1. Pb2CdS3 (space group No. 71): PET-OMat-S (machine-learned potential) formation energy per atom -0.52 eV/atom
2. PdAu3Ga6 (space group No. 156), on the lattice of PdAu3Sn6: GGA-PBEsol N(E) within ~0.2 eV of EF 0.482 states/eV per atom
3. RbNdS2 (space group No. 166): PBEsol+SOC net magnetic moment μ 0.74 μB/atom
4. CdSn2O2Cl2 (space group No. 12): r2SCAN+rVV10 electron band mass 0.48 mₑ